Calculated properties

cubic LiBr(110) deposited on orthorhombic BaSiN2(010), coincidence cell 2 by r2SCAN+rVV10 → ideal work of separation 0.520 J/m^2, shortest interatomic distance across the interface 2.24 Å, interface dipole barrier 2.63 eV
hexagonal Er(10-11) deposited on cubic CdF2(111) by r2SCAN+rVV10 (remark: this method failed a lab check: work of separation) → ideal work of separation 3.73 J/m^2
tetragonal OsAl2(001) deposited on rhombohedral Ba3V2O8(01-12) by r2SCAN+rVV10 → ideal work of separation 1.13 J/m^2, shortest interatomic distance across the interface 1.82 Å, interface dipole barrier 1.28 eV
hexagonal MoTe2(0001) deposited on trigonal Ge2As2Te5(0001) by r2SCAN+rVV10 → ideal work of separation 0.283 J/m^2, shortest interatomic distance across the interface 3.80 Å, interface dipole barrier -0.0236 eV
Pnma SrSnO3(001) on Pna21 BiInO3(100) by r2SCAN+rVV10 → ideal work of separation 2.57 J/m^2, shortest interatomic distance across the interface 2.05 Å, interface dipole barrier -0.343 eV
hexagonal Re(0001) deposited on TiSi2(001) (Fddd) by r2SCAN+rVV10 → ideal work of separation 5.25 J/m^2, shortest interatomic distance across the interface 2.55 Å, contact potential difference (CPD) 1.47 eV
cubic CdTe(110) deposited on tetragonal Sr4P2O(001) by r2SCAN+rVV10 → ideal work of separation 0.536 J/m^2, shortest interatomic distance across the interface 2.61 Å, interface dipole barrier 1.39 eV
tetragonal ZnF2(101) deposited on hexagonal WS2(0001) by r2SCAN+rVV10 → ideal work of separation 0.338 J/m^2, shortest interatomic distance across the interface 2.86 Å, interface dipole barrier 0.444 eV
orthorhombic BaB2Se6(001) deposited on orthorhombic La2TiO5(001) by r2SCAN+rVV10 → ideal work of separation 0.448 J/m^2, shortest interatomic distance across the interface 2.53 Å, interface dipole barrier 0.945 eV
rhombohedral CdCl2(0001) deposited on trigonal Pd3P2S8(0001) by r2SCAN+rVV10 → ideal work of separation 0.0876 J/m^2, shortest interatomic distance across the interface 3.62 Å, interface dipole barrier 0.0504 eV
cubic Li2O(111) deposited on hexagonal CuAlO2(10-10) by r2SCAN+rVV10 → ideal work of separation 0.457 J/m^2, shortest interatomic distance across the interface 2.02 Å, interface dipole barrier -0.301 eV
orthorhombic PdSi(011) deposited on tetragonal Sr2TiO4(001) by r2SCAN+rVV10 (remark: this method failed a lab check: work of separation) → ideal work of separation 1.40 J/m^2
film of Pd(001) on C-ended WC(0001) (tungsten carbide structure) by r2SCAN+rVV10 → ideal work of separation 4.98 J/m^2, work of adhesion (limited to the metal's work of cohesion) 4.20 J/m^2, contact angle 0 °, equilibrium interface separation d_eq 1.38 Å
tetragonal ZnGa2S4(100) deposited on hexagonal CdSe(11-20) by r2SCAN+rVV10 → ideal work of separation 0.148 J/m^2, shortest interatomic distance across the interface 3.04 Å, interface dipole barrier -0.314 eV
cubic Ir2P(110) deposited on cubic ZnS(110) by r2SCAN+rVV10 (remark: this method failed a lab check: work of separation) → ideal work of separation 1.63 J/m^2
cubic LiI(100) deposited on cubic TmNiSb(110) by r2SCAN+rVV10 → ideal work of separation 0.946 J/m^2, shortest interatomic distance across the interface 2.60 Å, interface dipole barrier -0.989 eV